Formula & Case & Theory & Remark & Result \\
\hline
gas-phase dissociative ionization e⁻ + GaMe(OMe) → GaMe + OCH3⁺ (rearranged) + 2 e⁻ & - & PBE0-D3(BJ)//ωB97X-D3(BJ) & not checked against measurements & Eth (thermochemical, 0 K) 9.60 eV \\
gaseous SnS2⁺ & doublet, cation of: tin disulfide & ωB97X-D3(BJ) & - & E_ZPE 0.069 eV \\